compound & case & theory & remark & result \\
\hline
amorphous mixed oxide of indium, gallium and zinc in the atomic proportions 3:2:1 & O atom (bonded to 2 In and 1 Ga at 1.91 to 2.12 Å), defect-free, melt-quenched sample 3 & r2SCAN with semicore states & such values missed their lab check; a learned potential made the glass & ¹⁷O quadrupole coupling constant (C_Q) 3.19 MHz \\
amorphous InZnO_x (In/Zn = 1/1) & hydroxyl's O at interstitial H (charge +1) & HSE06 ΔSCF on r2SCAN geometries & a learned potential made the glass; without the cell's charged background, about 0.2 eV higher per unit of positive charge; some sites aren't minima in HSE06; some sites include a lasting rearrangement of the glass & ΔE$_B$(O 1s) relative to the O average in the defect-free film (mean of 28 sites) 1.53 eV; O 1s BE shift vs. the defect-free film's O mean (lowest of 28 sites) 0.64 eV; O 1s binding energy minus its mean over O atoms in the defect-free film, highest of 28 sites 2.20 eV; average O 1s binding energy of the 9 sites bonded to 2 In and 1 Zn minus the average for O in the defect-free film 1.36 eV; site-averaged O 1s CLS in 3-fold indium coordination (8 sites, site BE minus mean O BE in the defect-free film) 1.58 eV; average O 1s binding energy of the 6 sites bonded to 1 In and 2 Zn minus the average for O in the defect-free film 1.82 eV \\
siloxane-terminated α-quartz SiO$_2$(0001), bare & etch step (*O)3SiF + H2O(g) → (*O)2SiF(OH) + *OH (H2O breaking the Si-O back bond; once the site has reacted with 1 HF), 1.44 nm² surface cell & transition-state theory on HSE06-D3(BJ)//r2SCAN+rVV10 with a ωB97M-V cluster correction & r2SCAN+rVV10 missed its lab check on barriers & log₁₀ of the barrier-crossing rate (s⁻¹ per free site) from the gas phase at 25 °C and 1 Torr -17.0; log₁₀ of the barrier-crossing rate (s⁻¹ per free site) from the gas phase at 250 °C and 1 Torr -8.8; log₁₀ of the barrier-crossing rate (s⁻¹ per free site) from the gas phase at 600 °C and 1 Torr -4.3; log₁₀ of the surface reaction rate constant k (s⁻¹) from the adsorbed state at 25 °C -11.3; log₁₀ of the surface reaction rate constant k (s⁻¹) from the adsorbed state at 250 °C -1.7 \\
oxidation of the Ga–P bond in the GaP cluster model Ga(OH)$_2$(H$_2$O)-PH$_2$ by Cl$_2$ in aqueous solution & 1 M etchant, +3 explicit H2O, multi-step oxidation & ωB97M-V/C-PCM//B3LYP-D4 & this method missed its lab check; no saddle was found, so a constrained structure stands in for it; includes the metal's uptake of water; the metal may hold too few waters & Gibbs energy of TS-1 relative to the free reactants, P-Cl forms and Cl-Cl breaks, at 25 °C -10.1 kJ mol⁻¹ \\
pristine Mo(110) & surface Mo atom (bonded to 10 Mo, and to Cl of the adsorbate; level with the adsorbate-free surface's top heavy atom; one of 6 alike) beside intact adsorbed WCl5, adsorption density 0.89 nm⁻² & r2SCAN+rVV10 & at best metastable, as a reacted form is lower & minimum bond distance r$_{min}$(Mo–Mo) 2.66 Å; largest bond length d(Mo–Mo) 3.17 Å; surface–adsorbate Mo–Cl bond length 2.73 Å \\
the reaction Al(iPr-amd)(CH3)* → Al(iPr-amd)* + CH3* on Al-terminated Ni2Al3(10-11) & iPr-amd: N,N'-diisopropylacetamidinate & r2SCAN+rVV10//rev-vdW-DF2 & the same calculation in rev-vdW-DF2 missed its lab check; a much lower path may exist & activation energy from the adsorbed reactant 1.29 eV \\
isolated Ir adatom on Pt(111) under 1.5% biaxial compressive strain & - & RPBE & not checked against measurements & lowest hopping diffusion barrier 0.271 eV \\
Si(100)-(2×1), with one F on each dimer atom & etch step F(g) → F (on the site's own Si), with the surface's Si-Si parted (the first reaction of F• near the Si-Si dimer bond of (*Si)2(*SiF)SiF; biaxially strained by -2%), 1.14 nm² cell & r2SCAN+rVV10 & - & out-of-plane dipole change per cell with the reaction products still adsorbed (relative to the surface before reaction, positive outwards) -0.04 e Å \\
monoclinic ZrO2(010) between TiN(001) electrodes with 5.5 more O per nm² & added O atom (bonded to 5 Ti at 2.07 to 2.31 Å; in the electrode's outer plane) at O on N's site (in the electrode's outer plane) in a stack & LAK ΔSCF on r2SCAN geometries & atoms' shifts narrowly missed their lab check; one small model of the interface; the shift's zero is unsure by a few tenths of an eV & O 1s binding energy minus its mean over atoms 3 to 5.5 Å from the metal in monoclinic ZrO$_2$(010) without the defect 0.07 eV \\
amorphous In-Ga-Zn oxide (In:Ga:Zn = 2:3:1) & O atom (bonded to 2 In, 1 Ga and 1 Zn at 1.90 to 2.47 Å), defect-free, quenched sample 8 & LAK on r2SCAN geometries & such values missed their lab check; a learned potential made the glass & ¹⁷O quadrupole coupling constant (C_Q) -2.93 MHz \\
TaCl(ad) → Ta(ad) + Cl(ad) on the Al-terminated Al$_3$Ta(110) slab pre-dosed with 8.6 C per nm² & surface cell area 1.4 nm² & harmonic transition-state theory on RPBE//rev-vdW-DF2 & the surface itself rearranges; the layer has a lower arrangement that the search missed; the saddle has no imaginary mode on a rigid slab; may include a further rebuilding of the surface & log10(k$_f$/s⁻¹) at 200 °C 1.8; log10(k$_f$/s⁻¹) at 300 °C 3.6; log10(k$_f$/s⁻¹) at 400 °C 4.9 \\
In$_2$O$_3$ in the Ia-3 structure with 1.56% substitution of In by Mo (4.8×10²⁰ cm⁻³) & charge-neutral periodic doping, site bonded to 6 oxygen atoms, cell fixed to the undoped r2SCAN lattice, dopant site symmetry -3, no spin-orbit interaction & r²SCAN & the same calculation in HSE06 missed its lab check; another form is close in energy, and other methods may prefer it; dopant states pin the Fermi level, so the carrier count is an estimate & calculated energy gap change due to doping, between the band edges of host character 0.041 eV \\